First-principles data

Crystal	System	Functional	Remark	Summed infrared intensity of their stretches (after the step, field normal to the surface) [km/mol]
(2×1) phase of H-covered Si(001)	cell's unreacted Si-H bonds (14, held in place) around the step H* + H* → H2(g) (with one atom from each of two neighbouring top atoms that aren't dimerised (GeH-H and GeH-H); each site atom also has an outer H), 2.4 nm² supercell	PBEsol Born charges	not checked against measurements; the product may have lower forms; rough, from few k-points	185
a-SiO2 (4.1 OH/nm²)	cell's unreacted O-H bonds (2, held in place) around the step O-H* + SiMe3(NMe2) → O-SiMe2(NMe2)* + CH4, 1.5 nm² supercell	PBEsol Born charges	not checked against measurements; one small patch, and a learned potential made the glass; the product may have lower forms; rough, from few k-points	14